Formula  Space group  Theory  Mean atomic volume [Å3/atom]
hexagonal Sc6ZnSe2  P-62m  PBEsol  20
TiTa2SiC4  R3m  PBEsol  10
orthorhombic GaAl4PAs4  Imm2  PBEsol  22
tetragonal W3Pt2Ni  P4/mmm  MS-B86bl  14
cubic Ti4Rh4Sb3As  P-43m  SOGGA  18
triclinic C2Cl16Si6  P-1  rVV10  24
In2GaBSb4  I-42m  HSE06  28
tetragonal CaZrNb2O8  I-4m2  rSCAN  14